First-principles data

Within rev-vdW-DF2, an adsorbed S atom on the Mo(111) surface (S areal density 1.9 nm⁻², minimum-energy site) (remark: this method missed its lab check on pure metals) is found to have an E_ads(S) vs. H2S(g) − H2(g) (exothermic if < 0) of -2.79 eV.
Within RPBE//r²SCAN+rVV10, the reaction P2(g) → P2* (adsorption of a growth species) on GaAs(110) surface without adsorbates (1.35 nm² simulation cell) (remark: not checked against measurements) is found to have an adsorption energy (negative values indicate binding) of -0.35 eV.
the boron atom adsorbed on the Al termination of NiAl(100) (B areal density 1.5 nm⁻², minimum-energy site) was studied in BEEF-vdW on rescaled rev-vdW-DF2 geometries (remark: the same calculation in rev-vdW-DF2 missed its lab check on pure metals; the clean slab may be magnetic), where its Ead of B with μ_B = E(BH3) − (3/2) E(H2) (gas-phase molecules, negative if exothermic) equals -0.99 eV.
atomic S on the W(100) surface (1.2 S atoms/nm², most stable site) was studied in rev-vdW-DF2 (remark: this method missed its lab check on pure metals), where its E_ads(S) vs. H2S(g) − H2(g) (exothermic if < 0) equals -3.19 eV.
graphene (free-standing) with a six-atom, single-ring vacancy, plus one Xe atom was studied in HSE06-D3(BJ) on r²SCAN+rVV10 geometries (remark: r2SCAN+rVV10 missed its lab check on the few such cases measured), where its energy of physisorption (negative if energetically favourable) equals -0.242 eV.
atomic P on the Si/Ti-terminated C54-TiSi2(131) surface (axes chosen so that a < b < c, 1.4 phosphorus atoms per square nanometre, energetically most favourable site) was studied in RPBE on rescaled rev-vdW-DF2 geometries (remark: the same calculation in rev-vdW-DF2 missed its lab check on pure metals), where its Ead of P with μ_P = E(PH3) − (3/2) E(H2) (gas-phase molecules, negative if exothermic) equals -1.36 eV.
Within rev-vdW-DF2, an adsorbed S atom on the Pd(100) surface (S areal density 1.6 nm⁻², minimum-energy site) (remark: this method missed its lab check on pure metals) is found to have an E_ads(S) vs. H2S(g) − H2(g) (exothermic if < 0) of -2.56 eV.
atomic S on the stepped Rh(211) surface (S areal density 1.4 nm⁻², minimum-energy site) was studied in rev-vdW-DF2 (remark: this method missed its lab check on pure metals), where its E_ads(S) vs. H2S(g) − H2(g) (exothermic if < 0) equals -2.68 eV.
The reaction As2(g) → As2* (adsorption of a growth species) on InSb(110) surface without adsorbates (1.80 nm² simulation cell) was studied in r²SCAN+rVV10 (remark: not checked against measurements; includes a rearrangement of the surface), where its adsorption energy (negative values indicate binding) equals -1.39 eV.